With harmonic transition-state theory on RPBE//rev-vdW-DF2, we obtain for the reaction AlH(CH3)2Cl* + RuCl3* → Ru(CH3)Cl3* + AlH(CH3)Cl* on Al/Ru-terminated RuAl(110) (remark: only an estimate, as no saddle converged) a log₁₀(k$_{1}$/s⁻¹), forward step, per site with θ = 1 for each adsorbed reactant, T = 200 °C of 8.4, a log₁₀(k$_{1}$/s⁻¹), forward step, per site with θ = 1 for each adsorbed reactant, T = 300 °C of 9.2, a log₁₀(k$_{1}$/s⁻¹), forward step, per site with θ = 1 for each adsorbed reactant, T = 400 °C of 9.8 and a log10 of the reverse rate constant in s⁻¹ at 300 °C, per site at unit coverages of -2.5.

With harmonic transition-state theory on r²SCAN+rVV10//rev-vdW-DF2, we obtain for the reaction SiClF2* → SiF2* + Cl* on Mo/Si-terminated tetragonal MoSi2(110) (remark: the same calculation in rev-vdW-DF2 missed its lab check on barriers) a log10 k$_{fwd}$ (s⁻¹) at 200 °C of 12.0, a log10 k$_{fwd}$ (s⁻¹) at 300 °C of 12.2, a log10 k$_{fwd}$ (s⁻¹) at 400 °C of 12.3 and a log10 of the reverse rate constant in s⁻¹ at 300 °C, per site at unit coverages of 12.1.

With harmonic transition-state theory on rev-vdW-DF2, we obtain for the surface reaction N$_{2}$H$_{4}$(ads) → 2 NH$_{2}$(ads) on Ru(10$\bar{1}$5) with 1.8 preadsorbed acetylacetonate ligands per nm² (1.69 nm² cell, acac: acetylacetonate) (remark: this method missed its lab check on clean surfaces' barriers) a log10 k$_{fwd}$ (s⁻¹) at 200 °C of 9.6, a log10 k$_{fwd}$ (s⁻¹) at 300 °C of 10.3, a log10 k$_{fwd}$ (s⁻¹) at 400 °C of 10.8 and a log10 of the reverse rate constant in s⁻¹ at 300 °C, per site at unit coverages of -9.4.

Calculations on *CCO → *C2 + *O on Mo(321) predosed with oxygen to 18.9 atoms nm⁻² (lateral cell area: 1.11 nm²) with harmonic transition-state theory on rev-vdW-DF2 (remark: this method missed its lab check on clean surfaces' barriers; the surface itself rearranges; the layer rearranges into a lower form than its reference; an adsorbed state may be short-lived; the layer has a lower arrangement that the search missed; the barrier may be too high, as the path starts above the reactants' lowest state; counts from the reactant's rearranged layer; the top may be too high, as its layer is in a higher form than the reactant's; may include a further rebuilding of the surface) yield a log10 k$_{fwd}$ (s⁻¹) at 200 °C of -24.4, a log10 k$_{fwd}$ (s⁻¹) at 300 °C of -18.1 and a log10 k$_{fwd}$ (s⁻¹) at 400 °C of -13.7.

Calculations on CC(CF$_{3}$)O* → CF$_{3}$CO* + C* on Ir(100) with harmonic transition-state theory on optB88-vdW//rev-vdW-DF2 (remark: the same calculation in rev-vdW-DF2 missed its lab check on barriers) yield a log10 k$_{fwd}$ (s⁻¹) at 200 °C of 3.9, a log10 k$_{fwd}$ (s⁻¹) at 300 °C of 5.5, a log10 k$_{fwd}$ (s⁻¹) at 400 °C of 6.7 and a log10 of the reverse rate constant in s⁻¹ at 300 °C, per site at unit coverages of -1.8.

Calculations on the reaction HI* → H* + I* on Rh(111) precovered with 1.9 (MeCp) per nm² (lateral cell area: 1.57 nm²) with harmonic transition-state theory on RPBE//rev-vdW-DF2 (remark: a bond is so stretched that an adsorbate may be little more than its pieces; includes a transfer of charge that depends on the cell, and is probably overstated; the saddle is mainly another motion than the bond's breaking) yield a log10 k$_{fwd}$ (s⁻¹) at 200 °C of 11.2, a log10 k$_{fwd}$ (s⁻¹) at 300 °C of 11.5 and a log10 k$_{fwd}$ (s⁻¹) at 400 °C of 11.7.

Calculations on the reaction Al(N(CH3)2)2(iPr-amd)* → Al(N(CH3)2)(iPr-amd)* + N(CH3)2* on Al-terminated Ni2Al3(10-11) (iPr-amd: N,N'-diisopropylacetamidinate) with harmonic transition-state theory on RPBE//rev-vdW-DF2 yield a log10 k$_{fwd}$ (s⁻¹) at 200 °C of 9.7, a log10 k$_{fwd}$ (s⁻¹) at 300 °C of 10.3, a log10 k$_{fwd}$ (s⁻¹) at 400 °C of 10.7, a log10 of the reverse rate constant in s⁻¹ at 300 °C, per site at unit coverages of 4.8 and a log10 of the reactive sticking probability at 300 °C of -11.2.

With harmonic transition-state theory on r²SCAN+rVV10//rev-vdW-DF2, we obtain for the reaction HCOO* → CO2* + H* on Pt(111) (remark: the same calculation in rev-vdW-DF2 missed its lab check on barriers) a log10 k$_{fwd}$ (s⁻¹) at 200 °C of 3.1, a log10 k$_{fwd}$ (s⁻¹) at 300 °C of 4.9, a log10 k$_{fwd}$ (s⁻¹) at 400 °C of 6.2 and a log10 of the reverse rate constant in s⁻¹ at 300 °C, per site at unit coverages of -1.5.

Calculations on H$_{2}$O* → OH* + H* on η2-CuAl(001) (Al/Cu-terminated, axis convention b < c < a) with harmonic transition-state theory on RPBE//rev-vdW-DF2 yield a log10 k$_{fwd}$ (s⁻¹) at 200 °C of 8.8, a log10 k$_{fwd}$ (s⁻¹) at 300 °C of 9.5, a log10 k$_{fwd}$ (s⁻¹) at 400 °C of 9.9, a log10 of the reverse rate constant in s⁻¹ at 300 °C, per site at unit coverages of 2.1 and a log10 of the reactive sticking probability at 300 °C of -2.9.

With harmonic transition-state theory on rev-vdW-DF2, we obtain for decomposition of adsorbed Hf(NH$_{3}$)Cl$_{3}$ to adsorbed HfCl$_{3}$ and adsorbed NH$_{3}$ on Hf/N-terminated HfN(100) (remark: this method missed its lab check on barriers) a log10 k$_{fwd}$ (s⁻¹) at 200 °C of 6.3, a log10 k$_{fwd}$ (s⁻¹) at 300 °C of 7.4, a log10 k$_{fwd}$ (s⁻¹) at 400 °C of 8.1 and a log10 of the reverse rate constant in s⁻¹ at 300 °C, per site at unit coverages of 8.7.

Calculations on the reaction SiH2I2* → SiHI2* + H* on Si-terminated tetragonal WSi2(112) precovered with 4.0 N(CH3)2 per nm² (1.24 nm² cell) with harmonic transition-state theory on r²SCAN+rVV10//rev-vdW-DF2 (remark: the same calculation in rev-vdW-DF2 missed its lab check on clean surfaces' barriers; the barrier may be too low, as DFT didn't follow the whole path) yield a log10 k$_{fwd}$ (s⁻¹) at 200 °C of 4.8, a log10 k$_{fwd}$ (s⁻¹) at 300 °C of 6.2, a log10 k$_{fwd}$ (s⁻¹) at 400 °C of 7.2, a log10 of the reverse rate constant in s⁻¹ at 300 °C, per site at unit coverages of 2.6 and a log10 γ (reaction probability per gas-phase collision with the surface, no blocking by the layer, 300 °C) of -7.2.

Calculations on I atom transfer from adsorbed MoI$_{4}$ to the Si-terminated Mo$_{5}$Si$_{3}$(110) surface, leaving MoI$_{3}$* with harmonic transition-state theory on RPBE//rev-vdW-DF2 (remark: it probably has a faster way to split; only an estimate, as no saddle converged) yield a log10 k$_{fwd}$ (s⁻¹) at 200 °C of 5.8, a log10 k$_{fwd}$ (s⁻¹) at 300 °C of 6.9, a log10 k$_{fwd}$ (s⁻¹) at 400 °C of 7.7, a log10 of the reverse rate constant in s⁻¹ at 300 °C, per site at unit coverages of -11.5 and a log10 of the reactive sticking probability at 300 °C of 0.0.

With harmonic transition-state theory on optB88-vdW//rev-vdW-DF2, we obtain for the loss of one H atom from adsorbed SiH$_{2}$(CH$_{3}$)$_{2}$ to the W(110) surface, leaving SiH(CH$_{3}$)$_{2}$* and H* (remark: the same calculation in rev-vdW-DF2 missed its lab check on barriers; it probably has a faster way to split) a log10 k$_{fwd}$ (s⁻¹) at 200 °C of 12.5, a log10 k$_{fwd}$ (s⁻¹) at 300 °C of 12.6, a log10 k$_{fwd}$ (s⁻¹) at 400 °C of 12.6, a log10 of the reverse rate constant in s⁻¹ at 300 °C, per site at unit coverages of 10.7 and a log10 of the reactive sticking probability at 300 °C of 0.0.

With harmonic transition-state theory on optB88-vdW//rev-vdW-DF2, we obtain for the reaction Si(CH3)3(N(C(CH3)(NCH3))(CH3))* → Si(CH3)2(N(C(CH3)(NCH3))(CH3))* + CH3* on Co(0001) (remark: the same calculation in rev-vdW-DF2 missed its lab check on barriers) a log10 k$_{fwd}$ (s⁻¹) at 200 °C of 2.6, a log10 k$_{fwd}$ (s⁻¹) at 300 °C of 4.3, a log10 k$_{fwd}$ (s⁻¹) at 400 °C of 5.4, a log10 of the reverse rate constant in s⁻¹ at 300 °C, per site at unit coverages of -2.1 and a log10 of the reactive sticking probability at 300 °C of -4.6.

Calculations on CH$_{3}$C(CH$_{2}$)NH$_{2}$* → CH$_{3}$C(CH)NH$_{2}$* + H* on Co/Si-terminated CoSi$_{2}$(110) with harmonic transition-state theory on r²SCAN+rVV10//rev-vdW-DF2 (remark: the same calculation in rev-vdW-DF2 missed its lab check on barriers) yield a log10 k$_{fwd}$ (s⁻¹) at 200 °C of 3.3, a log10 k$_{fwd}$ (s⁻¹) at 300 °C of 5.0, a log10 k$_{fwd}$ (s⁻¹) at 400 °C of 6.2, a log10 of the reverse rate constant in s⁻¹ at 300 °C, per site at unit coverages of 3.5 and a log10 of the reactive sticking probability at 300 °C of 0.0.

Calculations on the reaction NiCp(NO)* → Ni(cyclo[CCHCHCHCH])(NO)* + H* on Al/Ni-terminated NiAl(110) precovered with 22.4 Ni per nm² (0.94 nm² cell) with harmonic transition-state theory on r²SCAN+rVV10//rev-vdW-DF2 (remark: the same calculation in rev-vdW-DF2 missed its lab check on clean surfaces' barriers; the surface itself rearranges; may include the slab's own magnetism; the layer rearranges into a higher form than its reference, and a lower one may exist; an adsorbed state may be short-lived; may be too fast, as any rise to the separated fragments isn't counted) yield a log10 k$_{fwd}$ (s⁻¹) at 200 °C of 4.1, a log10 k$_{fwd}$ (s⁻¹) at 300 °C of 5.7 and a log10 k$_{fwd}$ (s⁻¹) at 400 °C of 6.8.